Q: What does PBEsol give for defect chalcopyrite ZnIn2Se4 (+2.25% isotropic strain within the (001) plane) (remark: without LO-TO splitting)?
A: The highest zone-center phonon frequency is 207 cm-1.

Task: estimate the PET-OMat-S (machine-learned potential) result for LiAu (R-3m).
Answer: energy relative to the CsCl type structure 129.9 meV/atom

Q: What does PBE give for Si2GeSn (Pmm2) (+3% biaxial strain in the (001) plane)?
A: The volume is 25.8 Å³/atom.

Task: estimate the PBE result for ordered K1.5Li0.5CrO4 (P-3m1).
Answer: lowest optical phonon at the zone centre (negative if imaginary) 26.24 cm⁻¹